Task: estimate the HSE06 hybrid DFT result for orthorhombic BaSi2 [No. 62].
Answer: computed band gap 1.2 eV
In the lab, it shows a band gap of 1.3 eV (orthorhombic BaSi2 type, 300 K, indirect).

Task: estimate the r2SCAN meta-GGA result for Ca3Pt2Al3 [Cmcm].
Answer: modulus of rigidity 28 GPa and E-modulus 73 GPa

Task: estimate the r2SCAN meta-GGA result for trigonal In2Mn2Ge [No. 164].
Answer: theoretical density 7.02 g cm⁻³, energy relative to the most stable decomposition products 73 meV/atom, E_coh 3.07 eV per atom and DOS at EF 0.52 per eV per atom

Q: What does HSEsol give for cubic Nb3TaCu12Te16 [No. 217]?
A: The net magnetic moment μ is 0.0 μB/atom.

Task: estimate the r2SCAN meta-GGA result for Mo5B6 [Cmmm].
Answer: net magnetic moment μ 0.0 μB/atom

Q: What does r2SCAN meta-GGA give for the C interstitial in hexagonal RuO3 [No. 182]?
A: The binding energy of an extra carbon atom to the host lattice is 4.03 eV, the volume occupied by a single inserted C atom is 9.1 Å3 and the total magnetic moment of the cell with one extra C atom relative to the pristine cell is 0.00 μB.

Q: What does r2SCAN meta-GGA give for orthorhombic InAg2Er6 [No. 71]?
A: The bulk modulus B0 is 59 GPa.

Q: What does HSEsol give for tetragonal Sn16Zn15CSb32 [No. 81]?
A: The computed band gap is 0.0 eV.

Task: estimate the r2SCAN meta-GGA result for orthorhombic Zn2BaO3 [No. 33].
Answer: bulk modulus B0 91 GPa

Task: estimate the r2SCAN meta-GGA result for the (0001) surface of trigonal Nb2FeBa3O9 [No. 164].
Answer: γ_surf 0.9 J m-2

Task: estimate the r2SCAN meta-GGA result for the (310) surface of Fe4Co [I4/m].
Answer: E_vac − EF 4.9 eV

Q: What does HSE06+D3 give for LiCaAs [Pnma]?
A: The formation energy from the elements is -1.3 eV per atom.

Q: What does HSE06 hybrid DFT give for triclinic Lu8Ge3VO20 [No. 1]?
A: The computed lowest direct bandgap is 2.98 eV.

Task: estimate the r2SCAN meta-GGA result for monoclinic SnCdCu2Te3Se [No. 8].
Answer: minimum swap energy ΔE_swap over pairs of unlike atoms 0.18 eV

Q: What does r2SCAN meta-GGA give for the (10-13) surface of hexagonal Rh3ZrGe2 [No. 194]?
A: The γ_surf is 1.9 J m-2.

Task: estimate the the study of a defect (r2SCAN, against HSE06's band edges) result for the Li interstitial in monoclinic NbSnO4 [No. 8].
Answer: defect formation energy E_f (EF at midgap, most favorable chemical potentials) 0.29 eV and interstitial formation energy at mid-gap (elemental reference) -2.05 eV